Relaxed structures from a DFT study of interstitial O near the interface of SiO2 on the polar faces of 4H-SiC

They can include metastable forms and reference structures, such as a clean host or a free molecule. Learned potentials proposed many of the starting structures, and made any amorphous part.

A periodic cell (C91H8O64Si120, charge -2), relaxed in r2SCAN:
283
Lattice="11.0972 0 0 -0.4268 11.089 0 -0.8096 0.6209 25.9901" pbc="T T T"
C 4.058 4.638 0.491
C 4.933 1.637 0.634
C 3.168 7.631 0.621
C 7.96 1.05 0.733
C 1.89 2.386 0.744
C 0.972 5.302 0.726
C 6.161 6.863 0.689
C 8.276 9.031 0.69
C 10.849 0.112 0.752
C 10.01 3.06 0.77
C 7.028 3.896 0.77
C 9.181 6.069 0.808
C 0.18 8.292 0.793
C 5.301 9.818 0.776
C 2.314 10.566 0.751
Si 3.628 2.902 1.227
Si 2.759 5.856 1.174
Si 6.59 2.183 1.347
Si 5.731 5.133 1.296
Si 7.852 7.327 1.35
Si 4.88 8.083 1.335
Si 1.891 8.823 1.336
Si 7.033 10.32 1.276
Si 1.453 0.671 1.377
Si 0.605 3.572 1.382
Si 8.734 4.319 1.381
Si -0.227 6.59 1.433
Si 9.98 9.503 1.373
Si 4.032 11.049 1.354
Si 9.641 1.37 1.493
C 2.754 5.842 3.122
C 6.59 2.153 3.227
C 3.617 2.901 3.158
C 5.73 5.114 3.193
C 7.875 7.319 3.231
C 4.877 8.074 3.213
C 1.906 8.805 3.222
C 7.035 10.307 3.189
C 4.038 11.04 3.231
C 1.471 0.669 3.255
C 9.599 1.392 3.325
C 0.617 3.61 3.255
C 8.737 4.355 3.254
C -0.223 6.576 3.281
C 10 9.525 3.255
Si 3.186 1.179 3.85
Si 5.311 3.388 3.833
Si 2.336 4.128 3.817
Si 4.45 6.344 3.815
Si 1.5 7.068 3.846
Si 6.59 8.573 3.828
Si 6.178 0.429 3.856
Si 0.209 1.897 3.902
Si 8.297 2.628 3.887
Si 10.449 4.845 3.888
Si 7.441 5.594 3.853
Si 9.583 7.805 3.881
Si 3.611 9.309 3.859
Si 0.624 10.029 3.873
Si 8.723 10.759 3.891
C 5.321 3.381 5.739
C 2.35 4.124 5.732
C 7.452 5.595 5.745
C 4.465 6.34 5.727
C 1.499 7.073 5.744
C 6.602 8.562 5.734
C 6.178 0.419 5.75
C 3.194 1.172 5.754
C 0.209 1.898 5.787
C 8.305 2.635 5.769
C 10.448 4.849 5.768
C 9.593 7.808 5.767
C 3.617 9.302 5.753
C 0.63 10.029 5.768
C 8.734 10.757 5.775
Si 1.491 0.669 6.396
Si 9.586 1.399 6.386
Si 6.594 2.141 6.379
Si 3.621 2.892 6.38
Si 0.645 3.63 6.381
Si 8.734 4.362 6.375
Si 5.74 5.108 6.362
Si 2.769 5.844 6.379
Si -0.211 6.575 6.374
Si 7.875 7.324 6.365
Si 4.893 8.066 6.367
Si 1.917 8.798 6.382
Si 10.019 9.533 6.39
Si 7.023 10.28 6.389
Si 4.044 11.024 6.384
C 7.869 7.327 8.248
C 1.485 0.673 8.288
C 9.582 1.399 8.265
C 6.584 2.134 8.27
C 3.615 2.887 8.286
C 0.642 3.629 8.267
C 8.734 4.357 8.258
C 5.735 5.109 8.254
C 2.766 5.842 8.28
C -0.214 6.581 8.258
C 4.891 8.065 8.265
C 1.911 8.798 8.276
C 10.015 9.538 8.276
C 7.02 10.28 8.281
C 4.04 11.021 8.285
Si 7.876 0.917 8.912
Si 4.883 1.652 8.938
Si 1.912 2.405 8.927
Si 10.034 3.117 8.874
Si 7.004 3.862 8.863
Si 4.038 4.61 8.922
Si 1.058 5.346 8.911
Si 9.161 6.101 8.852
Si 6.165 6.831 8.895
Si 3.192 7.566 8.913
Si 0.202 8.305 8.896
Si 8.3 9.047 8.899
Si 5.313 9.784 8.917
Si 2.335 10.525 8.911
Si -0.658 11.268 8.901
C 10.036 3.104 10.748
C 6.993 3.851 10.729
C 9.154 6.096 10.715
C 7.875 0.917 10.822
C 1.907 2.412 10.834
C 4.038 4.61 10.829
C 1.051 5.341 10.822
C 6.166 6.83 10.792
C 3.191 7.569 10.822
C 0.196 8.3 10.783
C 8.297 9.05 10.791
C 5.305 9.783 10.825
C 2.325 10.525 10.804
C -0.663 11.269 10.79
C 4.874 1.647 10.866
Si 8.724 4.345 11.226
Si 1.471 0.68 11.41
Si 9.594 1.412 11.444
Si 5.771 5.097 11.413
Si -0.255 6.574 11.39
Si 7.885 7.31 11.392
Si 1.897 8.801 11.416
Si 10.016 9.541 11.39
Si 7.019 10.274 11.437
Si 6.597 2.156 11.452
Si 3.603 2.904 11.501
Si 0.601 3.62 11.471
Si 2.765 5.843 11.457
Si 4.903 8.056 11.468
Si 4.019 10.997 11.475
C 8.732 4.314 12.984
C 1.483 0.684 13.27
C 5.825 5.096 13.297
C -0.265 6.57 13.271
C 7.913 7.304 13.273
C 1.885 8.804 13.298
C 10.029 9.564 13.263
C 7.021 10.28 13.331
C 9.594 1.411 13.4
C 6.613 2.15 13.382
C 0.568 3.64 13.431
C 2.783 5.861 13.368
C 4.918 8.057 13.416
C 4.017 10.976 13.405
C 3.597 2.924 13.47
Si 9.607 7.829 13.829
Si 8.351 2.744 13.86
Si 10.257 4.886 13.898
Si 7.641 5.53 13.877
Si 4.549 6.301 13.928
Si 1.428 7.082 13.891
Si 0.625 10.052 13.886
Si 8.736 10.763 13.918
Si 6.162 0.415 13.963
Si 3.167 1.152 13.963
Si 0.219 1.88 13.983
Si 5.366 3.417 13.965
Si 2.259 4.194 14.047
Si 6.663 8.532 13.956
Si 3.56 9.218 14.035
C 8.893 4.855 15.329
H 1.255 7.15 15.339
O 8.613 3.405 15.393
O 9.55 7.952 15.472
O 0.675 10.211 15.54
O 6.043 0.419 15.585
O 2.956 1.033 15.6
O 5.511 3.625 15.608
O 4.758 6.166 15.571
O 6.992 8.565 15.599
O 8.741 10.519 15.56
O 0.423 1.657 15.651
O 2.028 4.46 15.676
O 3.33 8.944 15.664
Si 8.492 9.007 16.12
Si 1.526 0.552 16.217
H 8.968 5.223 16.346
Si 5.188 4.919 16.523
H 10.331 1.768 17.018
Si 6.174 0.728 17.147
Si 2.407 5.125 17.105
O 2.421 6.743 17.11
Si 3.069 8.235 17.11
O 7.373 1.768 17.371
O 3.891 4.578 17.439
O 4.824 1.425 17.739
O 6.275 5.292 17.66
O 8.748 8.952 17.695
O 4.525 8.144 17.802
O 1.221 11.508 17.824
O 9.981 1.54 17.893
O 6.034 10.385 17.869
O 2.089 9.103 18.071
O 1.502 4.572 18.332
Si 8.581 2.161 18.358
O 8.705 3.781 18.511
Si 5.555 9.045 18.642
O 8.94 6.482 18.707
Si 8.382 7.991 18.935
Si 1.476 10.33 18.933
Si 4.544 2.2 19.138
O 6.771 8.062 19.052
Si 5.873 5.024 19.246
O 2.986 2.595 19.303
O 5.492 3.462 19.393
Si 8.687 5.072 19.485
O 0.06 10.022 19.642
Si 1.876 3.702 19.66
H 4.819 5.906 19.737
O 8.184 1.461 19.77
O 4.829 9.527 19.991
O 7.213 5.224 20.139
O 0.517 2.999 20.198
O 2.499 10.674 20.166
O 4.978 1.147 20.278
O 9.041 8.598 20.266
O 9.789 4.868 20.642
Si 4.054 10.757 20.673
Si 10.09 9.698 20.813
O 2.428 4.654 20.879
Si 8.668 1.172 21.275
Si -0.524 3.607 21.299
O 9.255 10.992 21.308
O 9.519 2.479 21.734
O 1.046 6.702 21.745
O -0.229 9.027 22.062
O 7.341 0.934 22.193
Si 1.649 5.255 22.179
O 4.519 10.668 22.22
O 0.407 4.225 22.493
Si 0.195 7.642 22.759
Si 5.619 11.531 23.068
O 9.964 6.804 23.197
O 2.532 5.519 23.503
O 5.209 1.582 23.81
O 1.15 7.923 24.035
O 8.845 4.464 24.079
O 4.104 3.706 24.204
O 2.617 1.588 24.349
O 9.757 2.035 24.31
O 5.075 6 24.291
O 3.935 8.193 24.262
O 6.669 8.259 24.261
O 2.379 10.123 24.319
O 8.702 10.385 24.312
O 6.16 10.663 24.299
O -0.004 11.246 24.322
Si 9.589 5.883 24.473
Si 3.679 5.181 24.612
Si 4.068 2.212 24.749
Si 5.319 7.519 24.82
Si 2.442 8.572 24.772
Si 7.315 9.677 24.835
Si 1.495 11.326 24.905
Si 9.629 11.63 24.888
Si 8.793 3.131 25.044
O 7.437 2.155 25.313
O -0.092 5.68 25.277
O 8.542 6.77 25.343
H 0.996 3.02 25.64
H 6.252 4.503 25.666
H -0.652 8.866 25.688
H 4.459 10.451 25.674

A periodic cell (C91H8O64Si120, charge +2), relaxed in r2SCAN:
283
Lattice="11.0972 0 0 -0.4268 11.089 0 -0.8096 0.6209 25.9901" pbc="T T T"
C 4.052 4.633 0.498
C 4.924 1.632 0.639
C 3.166 7.624 0.616
C 7.958 1.041 0.717
C 1.879 2.383 0.749
C 0.959 5.293 0.705
C 6.156 6.86 0.691
C 8.273 9.026 0.692
C 2.312 10.561 0.746
C 10.846 0.109 0.753
C 10.005 3.047 0.774
C 7.023 3.885 0.768
C 9.184 6.058 0.79
C 0.181 8.288 0.791
C 5.297 9.814 0.772
Si 3.618 2.9 1.225
Si 2.75 5.86 1.162
Si 6.58 2.174 1.339
Si 5.727 5.131 1.285
Si 7.842 7.331 1.345
Si 4.87 8.086 1.322
Si 1.894 8.823 1.332
Si 7.022 10.322 1.258
Si 1.451 0.661 1.368
Si 0.591 3.574 1.377
Si 8.727 4.311 1.381
Si -0.231 6.598 1.433
Si 9.974 9.503 1.368
Si 4.024 11.044 1.351
Si 9.627 1.363 1.487
C 2.744 5.84 3.119
C 6.591 2.147 3.227
C 3.615 2.896 3.157
C 5.723 5.108 3.189
C 7.874 7.314 3.226
C 4.875 8.068 3.209
C 1.901 8.803 3.223
C 7.031 10.309 3.182
C 4.031 11.033 3.233
C 1.464 0.668 3.251
C 9.597 1.386 3.323
C 0.613 3.607 3.255
C 8.73 4.354 3.255
C -0.225 6.568 3.28
C 9.997 9.518 3.252
Si 5.301 3.386 3.838
Si 2.334 4.125 3.818
Si 4.442 6.34 3.821
Si 1.493 7.075 3.849
Si 6.584 8.571 3.832
Si 6.163 0.428 3.857
Si 3.179 1.179 3.851
Si 0.204 1.894 3.916
Si 8.291 2.631 3.887
Si 10.437 4.842 3.889
Si 7.43 5.592 3.853
Si 9.575 7.807 3.887
Si 3.601 9.307 3.86
Si 0.615 10.028 3.874
Si 8.72 10.752 3.893
C 5.31 3.378 5.74
C 2.338 4.122 5.732
C 7.439 5.593 5.745
C 4.451 6.339 5.726
C 1.489 7.07 5.746
C 6.589 8.561 5.732
C 6.168 0.416 5.751
C 3.182 1.171 5.754
C 0.198 1.896 5.791
C 8.293 2.63 5.768
C 10.438 4.847 5.768
C 9.582 7.804 5.767
C 3.606 9.301 5.753
C 0.62 10.028 5.768
C 8.722 10.755 5.774
Si 1.482 0.666 6.401
Si 9.578 1.395 6.39
Si 6.584 2.136 6.383
Si 3.61 2.889 6.388
Si 0.635 3.624 6.386
Si 8.725 4.357 6.379
Si 5.729 5.105 6.366
Si 2.76 5.839 6.384
Si -0.22 6.574 6.377
Si 7.865 7.321 6.369
Si 4.883 8.062 6.371
Si 1.907 8.795 6.388
Si 10.011 9.53 6.395
Si 7.014 10.274 6.394
Si 4.036 11.022 6.389
C 7.863 7.329 8.247
C 1.478 0.673 8.289
C 9.575 1.397 8.265
C 6.578 2.131 8.268
C 3.609 2.888 8.288
C 0.636 3.628 8.268
C 8.726 4.356 8.256
C 5.727 5.109 8.253
C 2.758 5.841 8.281
C -0.22 6.58 8.256
C 4.884 8.063 8.265
C 1.906 8.798 8.276
C 10.009 9.537 8.274
C 7.011 10.279 8.283
C 4.032 11.021 8.284
Si 7.872 0.914 8.919
Si 4.879 1.649 8.945
Si 1.908 2.402 8.934
Si 10.031 3.113 8.877
Si 6.999 3.858 8.864
Si 4.035 4.608 8.929
Si 1.054 5.345 8.92
Si 9.159 6.1 8.853
Si 6.162 6.83 8.898
Si 3.188 7.564 8.922
Si 0.197 8.302 8.9
Si 8.298 9.047 8.903
Si 5.307 9.782 8.926
Si 2.331 10.522 8.919
Si -0.661 11.266 8.907
C 10.039 3.102 10.749
C 6.989 3.849 10.724
C 9.154 6.1 10.712
C 7.874 0.918 10.822
C 1.905 2.417 10.84
C 4.041 4.612 10.837
C 1.052 5.345 10.826
C 6.163 6.833 10.791
C 3.189 7.569 10.826
C 0.193 8.302 10.783
C 8.297 9.051 10.792
C 5.304 9.784 10.827
C 2.323 10.526 10.804
C -0.663 11.275 10.792
C 4.869 1.649 10.87
Si 8.719 4.347 11.216
Si 1.471 0.682 11.421
Si 5.769 5.103 11.415
Si -0.255 6.575 11.395
Si 7.877 7.313 11.39
Si 1.893 8.806 11.43
Si 10.013 9.549 11.4
Si 7.012 10.279 11.448
Si 9.586 1.41 11.451
Si 6.59 2.153 11.456
Si 3.599 2.907 11.521
Si 0.6 3.63 11.481
Si 2.761 5.849 11.473
Si 4.894 8.064 11.48
Si 4.013 10.998 11.493
C 8.725 4.304 12.977
C 1.475 0.689 13.272
C 5.824 5.097 13.298
C -0.272 6.569 13.279
C 7.906 7.305 13.271
C 1.877 8.804 13.301
C 10.024 9.562 13.264
C 7.014 10.277 13.332
C 9.591 1.409 13.406
C 6.602 2.146 13.38
C 0.562 3.642 13.436
C 2.781 5.863 13.374
C 4.914 8.057 13.416
C 4.006 10.974 13.409
C 3.592 2.927 13.478
Si 7.626 5.53 13.836
Si 8.335 2.734 13.853
Si 10.249 4.88 13.876
Si 1.426 7.089 13.911
Si 9.601 7.838 13.853
Si 0.619 10.058 13.903
Si 8.726 10.755 13.939
Si 6.149 0.409 13.985
Si 3.16 1.153 13.984
Si 0.218 1.879 14.012
Si 5.359 3.419 13.99
Si 4.545 6.307 13.952
Si 6.652 8.537 13.977
Si 2.252 4.201 14.073
Si 3.549 9.217 14.058
C 8.859 4.82 15.343
O 8.574 3.415 15.392
H 1.241 7.147 15.355
O 9.532 7.945 15.482
O 0.664 10.22 15.543
O 6.038 0.423 15.593
O 2.945 1.033 15.607
O 5.534 3.638 15.611
O 4.78 6.165 15.573
O 6.985 8.555 15.601
O 8.731 10.509 15.566
O 0.42 1.662 15.659
O 1.978 4.48 15.677
O 3.317 8.928 15.665
Si 1.52 0.552 16.247
Si 8.479 9.003 16.153
H 8.932 5.198 16.359
Si 5.18 4.918 16.551
H 10.35 1.786 17.087
Si 2.383 5.125 17.125
O 2.414 6.741 17.1
Si 3.061 8.233 17.136
Si 6.18 0.718 17.171
O 7.388 1.755 17.36
O 3.866 4.556 17.414
O 6.263 5.296 17.677
O 8.741 8.946 17.715
O 4.83 1.413 17.753
O 4.521 8.142 17.805
O 1.212 11.511 17.841
O 9.976 1.522 17.938
O 6.044 10.366 17.862
O 2.075 9.11 18.07
O 1.486 4.566 18.346
Si 8.572 2.156 18.38
O 8.7 3.779 18.502
O 8.935 6.473 18.704
Si 5.554 9.037 18.656
Si 8.375 7.977 18.958
Si 1.463 10.326 18.953
O 6.764 8.048 19.062
Si 4.54 2.194 19.152
O 2.982 2.59 19.298
Si 5.872 5.021 19.273
O 5.487 3.459 19.39
Si 8.687 5.065 19.488
O 0.042 10.018 19.644
Si 1.869 3.687 19.671
O 8.149 1.469 19.788
H 4.812 5.902 19.753
O 4.827 9.531 19.996
O 0.517 2.981 20.217
O 7.217 5.215 20.154
O 2.487 10.664 20.183
O 4.965 1.147 20.301
O 9.035 8.584 20.288
O 9.791 4.86 20.643
Si 4.042 10.752 20.679
Si 10.074 9.7 20.816
O 2.422 4.644 20.89
Si 8.657 1.173 21.282
Si -0.531 3.597 21.303
O 9.238 10.99 21.319
O 9.508 2.477 21.755
O 1.049 6.708 21.75
O -0.236 9.043 22.076
O 7.341 0.929 22.223
Si 1.635 5.252 22.173
O 4.503 10.658 22.234
O 0.388 4.232 22.508
Si 0.19 7.652 22.741
Si 5.611 11.515 23.06
O 9.957 6.809 23.192
O 2.513 5.518 23.515
O 5.217 1.559 23.844
O 1.13 7.924 24.046
O 8.818 4.466 24.099
O 4.108 3.702 24.222
O 9.762 2.032 24.319
O 5.079 5.985 24.311
O 3.935 8.181 24.263
O 6.688 8.232 24.281
O 2.394 10.121 24.332
O 8.706 10.37 24.329
O 6.148 10.642 24.307
O -0.005 11.229 24.326
O 2.606 1.593 24.364
Si 9.583 5.88 24.442
Si 3.671 5.178 24.59
Si 4.066 2.204 24.736
Si 2.437 8.562 24.745
Si 5.319 7.51 24.804
Si 7.311 9.668 24.819
Si 1.495 11.32 24.886
Si 9.629 11.621 24.87
Si 8.791 3.121 25.03
O 7.438 2.135 25.323
O -0.108 5.687 25.285
O 8.559 6.77 25.356
H 0.987 3.017 25.644
H 6.245 4.493 25.663
H -0.648 8.859 25.686
H 4.457 10.445 25.669

A periodic cell (C91H8O64Si120, charge +2), relaxed in r2SCAN:
283
Lattice="11.0972 0 0 -0.4268 11.089 0 -0.8096 0.6209 25.9901" pbc="T T T"
C 4.049 4.642 0.5
C 4.918 1.642 0.645
C 3.16 7.632 0.622
C 7.948 1.047 0.733
C 0.96 5.308 0.723
C 6.147 6.87 0.696
C 8.265 9.033 0.7
C 10.838 0.118 0.76
C 1.873 2.389 0.756
C 10 3.058 0.783
C 7.021 3.896 0.775
C 9.172 6.072 0.812
C 0.171 8.295 0.8
C 5.292 9.822 0.782
C 2.305 10.566 0.753
Si 3.613 2.907 1.224
Si 2.743 5.86 1.159
Si 6.583 2.182 1.339
Si 5.726 5.137 1.284
Si 7.842 7.327 1.344
Si 4.866 8.091 1.323
Si 1.885 8.824 1.331
Si 7.022 10.327 1.261
Si 1.447 0.668 1.368
Si 0.592 3.586 1.374
Si 8.726 4.323 1.383
Si -0.237 6.591 1.427
Si 9.971 9.506 1.369
Si 4.021 11.05 1.352
Si 9.621 1.371 1.487
C 2.739 5.85 3.126
C 6.584 2.159 3.234
C 3.608 2.907 3.161
C 5.718 5.118 3.194
C 7.865 7.325 3.234
C 4.868 8.078 3.216
C 1.894 8.811 3.228
C 7.023 10.318 3.192
C 4.024 11.043 3.238
C 1.456 0.676 3.256
C 9.59 1.396 3.329
C 0.606 3.617 3.261
C 8.724 4.363 3.264
C -0.233 6.578 3.288
C 9.988 9.528 3.258
Si 6.16 0.438 3.85
Si 3.173 1.186 3.842
Si 5.299 3.394 3.831
Si 2.327 4.132 3.811
Si 7.427 5.601 3.846
Si 4.438 6.346 3.813
Si 1.485 7.079 3.841
Si 6.582 8.577 3.826
Si 0.198 1.903 3.91
Si 8.287 2.64 3.883
Si 10.433 4.851 3.885
Si 9.571 7.811 3.878
Si 3.596 9.314 3.851
Si 0.608 10.033 3.865
Si 8.716 10.76 3.889
C 5.302 3.389 5.745
C 2.327 4.131 5.738
C 4.445 6.348 5.731
C 1.479 7.08 5.749
C 6.583 8.571 5.739
C 6.161 0.43 5.755
C 3.174 1.18 5.754
C 0.19 1.906 5.797
C 8.287 2.642 5.777
C 10.43 4.857 5.777
C 7.432 5.603 5.753
C 9.575 7.815 5.772
C 3.597 9.312 5.755
C 0.612 10.038 5.769
C 8.716 10.768 5.783
Si 1.473 0.676 6.386
Si 9.571 1.41 6.384
Si 6.575 2.151 6.373
Si 3.601 2.899 6.369
Si 0.623 3.634 6.38
Si 8.717 4.37 6.37
Si 5.721 5.115 6.355
Si 2.75 5.852 6.366
Si -0.231 6.586 6.367
Si 7.859 7.333 6.357
Si 4.874 8.076 6.353
Si 1.897 8.806 6.373
Si 10.003 9.541 6.382
Si 7.005 10.288 6.379
Si 4.027 11.035 6.373
C 1.472 0.678 8.287
C 9.57 1.413 8.28
C 6.575 2.147 8.279
C 3.603 2.893 8.281
C 0.622 3.634 8.283
C 8.72 4.369 8.269
C 5.722 5.114 8.263
C 2.747 5.852 8.275
C -0.231 6.589 8.265
C 7.86 7.337 8.255
C 4.874 8.077 8.259
C 1.897 8.806 8.275
C 10.005 9.547 8.278
C 7.005 10.292 8.282
C 4.027 11.033 8.283
Si 9.15 6.106 8.849
Si 7.864 0.926 8.904
Si 4.873 1.662 8.926
Si 1.902 2.405 8.908
Si 10.011 3.134 8.88
Si 7.003 3.872 8.86
Si 4.015 4.615 8.891
Si 1.044 5.357 8.9
Si 6.148 6.848 8.864
Si 3.177 7.577 8.899
Si 0.19 8.312 8.888
Si 8.291 9.065 8.877
Si 5.298 9.797 8.904
Si 2.325 10.531 8.9
Si -0.667 11.276 8.892
C 9.145 6.107 10.746
C 7.87 0.931 10.825
C 1.907 2.41 10.824
C 10.014 3.129 10.801
C 7.001 3.87 10.759
C 4.007 4.614 10.811
C 1.042 5.352 10.821
C 6.147 6.851 10.77
C 3.181 7.578 10.816
C 0.186 8.306 10.791
C 8.292 9.076 10.785
C 5.3 9.798 10.82
C 2.324 10.532 10.797
C -0.665 11.28 10.792
C 4.873 1.663 10.876
Si 8.718 4.374 11.28
Si 5.719 5.113 11.318
Si 7.863 7.35 11.318
Si 1.475 0.677 11.397
Si 9.586 1.405 11.429
Si 6.595 2.157 11.441
Si 0.622 3.624 11.434
Si 2.749 5.862 11.445
Si -0.248 6.581 11.39
Si 4.879 8.083 11.449
Si 1.892 8.813 11.413
Si 10.013 9.552 11.387
Si 7.003 10.294 11.431
Si 3.594 2.907 11.497
Si 4.011 11.005 11.476
C 8.701 4.384 13.184
C 5.728 5.112 13.22
C 7.871 7.351 13.249
C 1.485 0.675 13.256
C -0.269 6.558 13.309
C 1.874 8.814 13.292
C 10.014 9.551 13.265
C 7.007 10.299 13.325
C 9.601 1.41 13.399
C 6.619 2.165 13.405
C 0.607 3.606 13.37
C 2.762 5.875 13.361
C 4.895 8.079 13.397
C 4.009 10.99 13.404
C 3.598 2.933 13.484
Si 7.426 5.632 13.48
Si 8.348 2.692 13.846
Si 10.386 4.838 13.855
Si 4.497 6.346 13.924
Si 1.435 7.11 13.913
Si 9.594 7.828 13.851
Si 0.618 10.051 13.893
Si 8.723 10.745 13.932
Si 6.143 0.412 13.986
Si 3.162 1.151 13.977
Si 0.249 1.85 13.976
Si 5.357 3.424 13.972
Si 6.611 8.58 13.966
Si 3.539 9.237 14.048
Si 2.265 4.205 14.051
H 1.25 7.177 15.357
O 8.957 3.232 15.535
O 4.789 6.178 15.532
O 9.482 7.908 15.476
O 0.656 10.222 15.534
O 6.044 0.427 15.593
O 2.942 1.038 15.601
O 0.417 1.662 15.638
O 5.645 3.7 15.571
C 9.832 4.14 15.603
O 1.911 4.504 15.646
O 6.96 8.566 15.584
O 8.729 10.5 15.562
O 3.317 8.94 15.656
Si 1.522 0.549 16.242
Si 8.454 8.997 16.151
Si 5.189 4.945 16.524
H 10.208 4.312 16.618
H 10.282 1.597 17.077
Si 2.381 5.127 17.095
O 2.444 6.741 17.082
Si 3.068 8.247 17.131
Si 6.184 0.717 17.174
O 7.394 1.764 17.346
O 3.858 4.516 17.319
O 4.83 1.411 17.74
O 6.245 5.335 17.663
O 8.729 8.933 17.706
O 4.53 8.16 17.793
O 1.202 11.506 17.834
O 6.065 10.368 17.859
O 9.958 1.48 17.976
O 2.07 9.11 18.06
O 1.484 4.571 18.313
Si 8.558 2.141 18.407
O 8.712 3.771 18.48
O 8.926 6.459 18.687
Si 5.56 9.046 18.662
Si 8.374 7.965 18.959
Si 1.458 10.324 18.957
Si 4.529 2.198 19.138
O 6.761 8.045 19.063
O 2.975 2.608 19.265
O 5.48 3.468 19.336
Si 5.863 5.03 19.263
Si 8.685 5.056 19.486
O 0.038 10.01 19.64
Si 1.863 3.701 19.66
H 4.795 5.901 19.741
O 8.111 1.485 19.808
O 4.824 9.55 19.987
O 7.21 5.203 20.136
O 0.508 2.993 20.186
O 2.488 10.672 20.172
O 4.954 1.161 20.289
O 9.045 8.566 20.278
O 9.784 4.848 20.635
Si 4.04 10.766 20.688
Si 10.073 9.689 20.823
O 2.416 4.665 20.863
Si 8.645 1.167 21.3
Si -0.525 3.593 21.305
O 9.218 10.978 21.288
O 9.521 2.463 21.74
O 1.035 6.709 21.745
O -0.24 9.038 22.077
O 7.333 0.932 22.23
Si 1.64 5.262 22.171
O 4.505 10.671 22.231
O 0.406 4.222 22.49
Si 0.184 7.646 22.759
Si 5.605 11.524 23.085
O 9.955 6.804 23.2
O 2.527 5.525 23.497
O 5.202 1.575 23.839
O 1.135 7.922 24.045
O 8.822 4.469 24.097
O 4.094 3.708 24.22
O 9.757 2.042 24.319
O 5.074 5.995 24.31
O 3.929 8.189 24.266
O 6.673 8.249 24.276
O 2.379 10.125 24.331
O 8.693 10.386 24.328
O 6.14 10.652 24.321
O -0.015 11.24 24.33
O 2.602 1.595 24.366
Si 9.579 5.886 24.47
Si 3.67 5.186 24.599
Si 4.056 2.214 24.749
Si 5.314 7.52 24.814
Si 2.434 8.569 24.759
Si 7.306 9.674 24.834
Si 1.486 11.326 24.897
Si 9.62 11.634 24.883
Si 8.786 3.131 25.041
O 7.434 2.146 25.325
O -0.103 5.67 25.284
O 8.541 6.774 25.355
H 0.982 3.023 25.65
H 6.245 4.506 25.67
H -0.66 8.868 25.694
H 4.449 10.453 25.679
